Na2TiO3 [Cmcm] by r²SCAN -> volume 12.7 Å³ per atom
YLiSe₂ [P6₃mc, no. 186] by PBE -> volume 23.4 Å³ per atom